First-principles data

amorphous phase of InGaZnO4 (270 K/ps quench), In atom (bonded to 5 O; to 6 O without the defect; 3.68 Å from the defect) at an O vacancy holding one H (charge -1; as H on metal; the missing O was bonded to 2 In and 2 Zn; nearest metals Zn at 1.9 Å, In at 2.0 Å, In at 2.5 Å, Zn at 2.8 Å and In at 3.5 Å) by LAK on r2SCAN geometries (remark: such values missed their lab check, which had only other elements; a learned potential made the glass; metals trap two of the electrons, and in HSE06 such forms are almost never as stable as charge +1; includes a lasting rearrangement of the glass; the sign means little, as η is near 1) -> ¹¹⁵In C_Q 202 MHz